formula & symmetry & case & functional & result & measured \\
\hline
tetragonal ZnRh2NiC & P4/mmm & - & DFT-PBEsol & bulk elastic modulus 240 GPa & - \\
LiNbO3-type ZnTiO3 & R3c & - & DFT-PBEsol & theoretical E_g 2.9 eV & ZnTiO3 (R-3): band gap 3.06 eV \\
Sr2PtH4 & I4/mmm & +2% biaxial strain in the (001) plane, other dimensions held & hybrid DFT (HSE06) & theoretical E_g 1.4 eV & - \\
rock-salt SrO & Fm-3m & under biaxial strain of +0.8% in the (001) plane & TASK & theoretical lowest direct bandgap 5.062 eV & unstrained SrO (NaCl type, Fm-3m): smallest direct gap 5.79 eV (single crystal, 2 K, direct gap at X point) \\